crystal & case & method & remark & result \\
\hline
the gas-phase ion-pair formation e⁻ + Hf(NMe2)4 → Hf(NMe2)3⁺ + NMe2⁻ + e⁻ & - & r2SCAN-D4//ωB97X-D3(BJ) & not checked against measurements & thermochemical threshold energy at 0 K 8.69 eV \\
gas-phase reaction MgCpMe → MgCp + Me & - & a collision-limit estimate on PBE0-D3(BJ) & not checked against measurements & log10 of an upper bound on the high-pressure rate constant in s⁻¹ (200 °C) -10.8; log10 of an upper bound on the high-pressure rate constant in s⁻¹ (300 °C) -5.8; log10 of an upper bound on the high-pressure rate constant in s⁻¹ (400 °C) -2.3 \\
amorphous In-Ga-Zn oxide (In:Ga:Zn = 1:3:2) & O atom (neighbours Ga at 1.82 Å (which has 4 O), Zn at 1.94 Å (4 O), Ga at 1.97 Å (4 O); 2.6 Å from the defect) at interstitial H (charge -1; as H on metal; nearest metals Ga at 1.6 Å, Zn at 1.8 Å, Ga at 3.0 Å, Ga at 3.3 Å and Zn at 3.4 Å) & r2SCAN ΔSCF & not checked against measurements; a learned potential made the glass; usually not the lowest form at this charge; without the cell's charged background, about 0.2 eV higher per unit of positive charge & core-level O 1s binding-energy shift (relative to its element's mean in the defect-free film) -0.17 eV \\
the first intermediate in the aqueous cleavage of the Si-Si bond of Si(SiH3)F2-SiH3 (a cluster model of silicon) by NH3 & 3 further explicit waters, etchant at 1 mol/L, associative path; at this point: adduct & ωB97M-V/SMD//B3LYP-D4 & - & Si-Si Wiberg bond order (bond to the leaving group) 0.85; intrinsic atomic orbital charge on the central Si 1.20 e; intrinsic atomic orbital charge on the leaving Si 0.24 e \\